DFT results

Within DFT-PBEsol, rock-salt ScS in Fm-3m (+1.5% biaxial strain in the (110) plane, other dimensions held) is found to have a lowest optical phonon at the zone centre (negative if imaginary) of 295.4 cm⁻¹.